Simulation summary

At the r²SCAN + SOC level, YFe5Al7 intermetallic in Imm2 shows an Y orbital magnetic moment (spin quantization axis along c) of -0.006 Bohr magnetons and an orbital moment per Y atom (M ∥ a) of -0.014 Bohr magnetons.
According to r²SCAN + SOC, indium chromium fluoride (In2CrF5) in C2/m has a Cr orbital moment for magnetization along [0.09 1 −0.02] of -0.026 Bohr magnetons and a Cr orbital moment for magnetization along [1 −0.22 0.23] of -0.026 Bohr magnetons.